{"formula": "HfSi3/a-HfO2 stack", "xc": "r2SCAN with HSE06 band edges", "remark": "a learned potential made the glass; doubtful", "barrier height ΦBp [eV]": 4.00}
{"formula": "a-B2O3/GaN gate stack", "xc": "r2SCAN with hybrid band edges", "remark": "a learned potential made the glass", "valence-edge offset (barrier for holes) [eV]": 2.54}
{"formula": "a-Hf2La2O7/4H-SiC gate stack", "xc": "r2SCAN with hybrid band edges", "remark": "a learned potential made the glass", "valence-edge offset (barrier for holes) [eV]": 2.03}
{"formula": "a-BaTiO3/GaN gate stack", "xc": "r2SCAN with hybrid band edges", "remark": "a learned potential made the glass", "valence-edge offset (barrier for holes) [eV]": 0.831}
{"formula": "a-Si0.9Ge0.1O2/GaN gate stack", "xc": "r2SCAN with hybrid band edges", "remark": "a learned potential made the glass", "valence-edge offset (barrier for holes) [eV]": 3.04}
{"formula": "a-Ta0.5Tb0.5O1.71N0.19/4H-SiC gate stack", "xc": "r2SCAN with hybrid band edges", "remark": "a learned potential made the glass; 4f levels left out", "valence-edge offset (barrier for holes) [eV]": 1.87}
{"formula": "a-Al0.8Hf0.2O0.97N0.42/4H-SiC gate stack", "xc": "r2SCAN with hybrid band edges", "remark": "a learned potential made the glass", "valence-edge offset (barrier for holes) [eV]": 1.12}
{"formula": "a-Si0.9P0.1O2.05/GaN gate stack", "xc": "r2SCAN with hybrid band edges", "remark": "a learned potential made the glass", "valence-edge offset (barrier for holes) [eV]": 2.55}
{"formula": "Ba3Pt/a-SiO2 stack", "xc": "r2SCAN with HSE06 band edges", "remark": "a learned potential made the glass; doubtful", "barrier height ΦBp [eV]": 6.54}
{"formula": "VS2/monolayer PbI2 junction", "xc": "r2SCAN+rVV10 with HSE06 band edges", "remark": "this method failed a lab check: a barrier's change between two contacts, against spectra", "barrier height ΦBp [eV]": 1.28}
{"formula": "a-Al0.5Ti0.5O1.07N0.46/GaN gate stack", "xc": "r2SCAN with hybrid band edges", "remark": "a learned potential made the glass", "valence-edge offset (barrier for holes) [eV]": 0.315}
{"formula": "TaN/a-ZrO2 stack", "xc": "r2SCAN with HSE06 band edges", "remark": "a learned potential made the glass; doubtful", "barrier height ΦBp [eV]": 4.10}